r2SCAN gives O6Sn5 (space group P-1) a shear modulus of 22 GPa and a tensile modulus of 53 GPa.
r2SCAN+rVV10 gives AgMg2RhSb2 (space group P-4m2) a shear modulus of 33 GPa and a tensile modulus of 87 GPa.
r2SCAN+rVV10 gives 2H-S2Ta a shear modulus of 31 GPa and a tensile modulus of 78 GPa.
r2SCAN gives Ni5Si4 (space group P21/m) a shear modulus of 74 GPa and a tensile modulus of 195 GPa.
r2SCAN gives LiO6RhSi2 (space group C2/c) a shear modulus of 75.1 GPa.
r2SCAN+rVV10 gives MoO8Pb2S (space group I-4) a shear modulus of 14 GPa and a tensile modulus of 40 GPa.
r2SCAN+rVV10 gives CGe3Nb3V2 (space group P63/mcm) a shear modulus of 120 GPa and a tensile modulus of 293 GPa.
r2SCAN predicts that TiV2Tc2 (space group P4/mmm) has a shear modulus of 104 GPa and a tensile modulus of 271 GPa.
r2SCAN+rVV10 gives Na2Yb2Th5 (space group P-3m1) a shear modulus of 16 GPa and a tensile modulus of 40 GPa.
r2SCAN+rVV10 predicts that CoSiTe (space group P21/c) has a shear modulus of 93 GPa and a tensile modulus of 224 GPa.
r2SCAN+rVV10 predicts that Ag2GeMgTe4 (space group I-42m) has a shear modulus of 13 GPa and a tensile modulus of 36 GPa.
r2SCAN+rVV10 predicts that CuAu-ordered AsGa2Sb (space group P-4m2) has a shear modulus of 40 GPa and a tensile modulus of 99 GPa.